Computed values

Within optB88-vdW//rev-vdW-DF2, Si₃H₈* dissociation to SiH₃SiH₂* + SiH₃* on Si-precovered CoSi(100) (Co/Si termination, 13.7 Si adatoms nm⁻²) (lateral cell area: 1.17 nm²) (remark: the same calculation in rev-vdW-DF2 missed its lab check on clean surfaces' barriers; it binds differently on the clean surface) is found to have a change in transition-state energy from the clean surface, with both energies relative to the gas of 3.20 eV.
Within RPBE//rev-vdW-DF2, the reaction Mo(CH2CHCH2)Cp(CO)2* → Mo(CH2CHCH)Cp(CO)2* + H* on Mo(110) precovered with 9.1 NH per nm² (lateral cell area: 1.75 nm²) (remark: the layer has a lower arrangement that the search missed; the layer rearranges into a higher form than its reference, and a lower one may exist; it binds differently on the clean surface) is found to have a change in transition-state energy from the clean surface, with both energies relative to the gas of 3.12 eV.
the reaction Rh(acac)(cod)* → Rh(CH3C(O)CHC(CH2)O)(cod)* + H* on Rh(211) precovered with 5.6 CH3 per nm² (1.78 nm² cell, acac: acetylacetonate, cod: 1,5-cyclooctadiene) was studied in r2SCAN+rVV10//rev-vdW-DF2 (remark: the same calculation in rev-vdW-DF2 missed its lab check on clean surfaces' barriers; the clean surface was searched harder than the layer; the slab's lower magnetic state isn't used; it binds differently on the clean surface), where its change in transition-state energy from the clean surface, with both energies relative to the gas equals 3.29 eV.
the reaction Ir(MeCp)(chd)* + O* → Ir(cyclo[C(CH2)CHCHCHCH])(chd)* + OH* on Ir(211) precovered with 7.7 O per nm² (1.82 nm² cell, chd: 1,3-cyclohexadiene) was studied in r2SCAN+rVV10//rev-vdW-DF2 (remark: the same calculation in rev-vdW-DF2 missed its lab check on clean surfaces' barriers; the barrier may be too low, as DFT didn't follow the whole path; it binds differently on the clean surface; the clean surface's cell may differ in width), where its change in transition-state energy from the clean surface, with both energies relative to the gas equals 2.34 eV.
Within rev-vdW-DF2, the reaction CH3OH* → CH3* + OH* on Ru(0001) precovered with 2.9 tmm per nm² (1.02 nm² cell, tmm: trimethylenemethane) (remark: this method missed its lab check on clean surfaces' barriers; a lower path, on which other bonds change too, may exist; only an estimate, as no saddle converged; it binds differently on the clean surface) is found to have a change in transition-state energy from the clean surface, with both energies relative to the gas of 0.67 eV.
the surface reaction AlCl₂F* → AlCl₂* + F* on IrAl (110), Al/Ir-terminated, carrying 11.7 F per nm² beforehand (lateral cell area: 1.02 nm²) was studied in rev-vdW-DF2 (remark: this method missed its lab check on clean surfaces' barriers; the layer has a lower arrangement that the search missed; the surface itself rearranges; the layer rearranges into a higher form than its reference, and a lower one may exist; may include a further rebuilding of the surface; only an estimate, as no saddle converged; the clean surface's value is doubtful), where its change in transition-state energy from the clean surface, with both energies relative to the gas equals 0.95 eV.
Within r2SCAN+rVV10//rev-vdW-DF2, the reaction Si₂Cl₆* → 2 SiCl₃* on Ni/Si-terminated NiSi(111) precovered with 2.6 PF₃ per nm² (lateral cell area: 1.16 nm²) (remark: the same calculation in rev-vdW-DF2 missed its lab check on clean surfaces' barriers; only an estimate, as no saddle converged; the clean surface's value is doubtful; further bonds break past the saddle; it binds differently on the clean surface) is found to have a change in transition-state energy from the clean surface, with both energies relative to the gas of 0.64 eV.
Within rev-vdW-DF2, the reaction H2* → 2 H* on Si-terminated CoSi2(111) precovered with 10.8 H per nm² (lateral cell area: 1.12 nm²) (remark: this method missed its lab check on clean surfaces' barriers; the clean surface's value is doubtful; it binds differently on the clean surface) is found to have a change in transition-state energy from the clean surface, with both energies relative to the gas of 0.36 eV.
Within rev-vdW-DF2, the elementary step MoOCl₄* → MoOCl₃* + Cl* on the Si termination of tetragonal MoSi₂(112) at 7.3 nm⁻² H precoverage (lateral cell area: 1.24 nm²) (remark: this method missed its lab check on clean surfaces' barriers; the saddle has no imaginary mode on a rigid slab; the surface itself rearranges; the layer rearranges into a higher form than its reference, and a lower one may exist) is found to have a change in transition-state energy from the clean surface, with both energies relative to the gas of 0.69 eV.
SiCl₂(ads) → SiCl(ads) + Cl(ads) on Mo₃Si(110) (Si termination, O precoverage 11.8 nm⁻²) (lateral cell area: 1.35 nm²) was studied in optB88-vdW//rev-vdW-DF2 (remark: the same calculation in rev-vdW-DF2 missed its lab check on clean surfaces' barriers; the layer has a lower arrangement that the search missed; the saddle has no imaginary mode on a rigid slab; the surface itself rearranges; the layer rearranges into a higher form than its reference, and a lower one may exist), where its change in transition-state energy from the clean surface, with both energies relative to the gas equals 0.50 eV.
the reaction Si2H6* → 2 SiH3* on Si-terminated PtSi(011) (axes b < a < c) precovered with 17.7 Pt per nm² (lateral cell area: 1.58 nm²) was studied in r2SCAN+rVV10//rev-vdW-DF2 (remark: the same calculation in rev-vdW-DF2 missed its lab check on clean surfaces' barriers; only an estimate, as no saddle converged; a reactant or product has no intact minimum; it binds differently on the clean surface), where its change in transition-state energy from the clean surface, with both energies relative to the gas equals -0.53 eV.
Within r2SCAN+rVV10//rev-vdW-DF2, the reaction SiH₄* + I* → SiH₃* + HI* on Si-terminated NbSi₂(101̄2) precovered with 5.2 I per nm² (lateral cell area: 1.53 nm²) (remark: the same calculation in rev-vdW-DF2 missed its lab check on clean surfaces' barriers; the barrier may be too high, as the path starts above the reactants' lowest state; the layer rearranges into a higher form than its reference, and a lower one may exist) is found to have a change in transition-state energy from the clean surface, with both energies relative to the gas of 1.52 eV.
the reaction Ru(C6H6)(chd)* → Ru(cyclo[CH2CHCHCHCHCH])(C6H6)* + H* on Al-terminated RuAl(100) precovered with 22.3 Ru per nm² (1.61 nm² cell, chd: 1,3-cyclohexadiene) was studied in RPBE//rev-vdW-DF2 (remark: the barrier may be far too high, as the path may not begin at the reactant's lowest pose; the saddle has no imaginary mode on a rigid slab; the program warned about an electronic state; the search may have missed a lower arrangement of the layer; DFT didn't follow the whole path; it binds differently on the clean surface), where its change in transition-state energy from the clean surface, with both energies relative to the gas equals -3.82 eV.
Si₃H₈* → SiH₃SiHSiH₃* + H* on Ru/Si-terminated RuSi(110) (CsCl-type) with 7.2 Cl per nm² already adsorbed (lateral cell area: 0.97 nm²) was studied in optB88-vdW//rev-vdW-DF2 (remark: the same calculation in rev-vdW-DF2 missed its lab check on clean surfaces' barriers; the barrier may be too high, as the path starts above the reactants' lowest state; the surface itself rearranges; the clean surface was searched harder than the layer), where its change in transition-state energy from the clean surface, with both energies relative to the gas equals 1.67 eV.
the reaction Al(CH3)2Cl* → Al(CH3)Cl* + CH3* on Al/Sc-terminated Al3Sc(111) precovered with 7.7 Br per nm² (1.16 nm² cell) was studied in r2SCAN+rVV10//rev-vdW-DF2 (remark: the same calculation in rev-vdW-DF2 missed its lab check on clean surfaces' barriers; it binds differently on the clean surface), where its change in transition-state energy from the clean surface, with both energies relative to the gas equals 2.29 eV.
the reaction Rh(CH2CHCH2)(CO)* → Rh(CH2CHCH2)* + CO* on Si-terminated MnP-type RhSi(011) (axes b < a < c) precovered with 15.2 Si per nm² (1.58 nm² cell) was studied in RPBE//rev-vdW-DF2 (remark: the surface itself rearranges; the clean surface's value is doubtful), where its change in transition-state energy from the clean surface, with both energies relative to the gas equals -0.74 eV.
Within RPBE//rev-vdW-DF2, Ni(CH₂CHCH₂)₂(ads) → Ni(CH₂CHCH₂)(CH₂CHCH)(ads) + H(ads) on NiSi₂(111) (Si termination, Ni precoverage 15.6 nm⁻²) (lateral cell area: 1.15 nm²) (remark: the barrier may be too low, as DFT didn't follow the whole path; it binds differently on the clean surface) is found to have a change in transition-state energy from the clean surface, with both energies relative to the gas of 0.01 eV.
Al(CH₃)₂Cl* ⟶ Al(CH₃)Cl* + CH₃* on Al/Ni-terminated NiAl(110) with an iPr-amd areal density of 1.2 per nm² (1.64 nm² cell, iPr-amd: N,N'-diisopropylacetamidinate) was studied in RPBE//rev-vdW-DF2 (remark: the barrier may be too high, as the path starts above the reactants' lowest state; the saddle has no imaginary mode on a rigid slab; the clean surface's cell may differ in width), where its change in transition-state energy from the clean surface, with both energies relative to the gas equals 1.39 eV.
Within rev-vdW-DF2, Ta(CH₃)₃Cl₂(ads) → Ta(CH₃)₃Cl(ads) + Cl(ads) on Al₃Ta(110) (Al termination, H precoverage 17.2 nm⁻²) (lateral cell area: 1.4 nm²) (remark: this method missed its lab check on clean surfaces' barriers; the barrier may be too high, as the path starts above the reactants' lowest state; the surface itself rearranges; the layer rearranges into a higher form than its reference, and a lower one may exist; the search may have missed a lower arrangement of the layer; may include a further rebuilding of the surface; it binds differently on the clean surface) is found to have a change in transition-state energy from the clean surface, with both energies relative to the gas of 0.41 eV.
Within rev-vdW-DF2, the surface reaction TiBr₄* → TiBr₃* + Br* on aluminum-terminated Al₃Ti(110) precovered with 3.6 CH₃CH(CH₂)CH₃/nm² (lateral cell area: 1.4 nm²) (remark: this method missed its lab check on clean surfaces' barriers; the layer rearranges into a higher form than its reference, and a lower one may exist; it binds differently on the clean surface; the clean surface's value is doubtful) is found to have a change in transition-state energy from the clean surface, with both energies relative to the gas of 2.39 eV.
the reaction AlCl3* → AlCl2* + Cl* on Al-terminated θ-CuAl2(001) precovered with 2.2 dmap per nm² (1.83 nm² cell, dmap: 1-dimethylamino-2-propoxide) was studied in optB88-vdW//rev-vdW-DF2 (remark: the same calculation in rev-vdW-DF2 missed its lab check on clean surfaces' barriers; the layer rearranges into a higher form than its reference, and a lower one may exist; the clean surface's cell may differ in width), where its change in transition-state energy from the clean surface, with both energies relative to the gas equals 0.03 eV.